SnSiO4 (space group Cmmm), (010) surface, 12.9 Å film / PBE / VBM depth below vacuum 7.2 eV